First-principles data

Task: estimate the DFT-r2SCAN result for Si on Ga's site next to Si on Ga's site in zinc-blende GaP (space group F-43m) (charge 0, Cs symmetry, local vibrational mode: the 4th highest of 6, shared by the defect's Si and Si) (remark: the structure may be metastable in r2SCAN).
Answer: vibrational isotope shift Δν in the harmonic approximation with both Si atoms of the complex changed from ²⁸Si to ³⁰Si -9.4 cm-1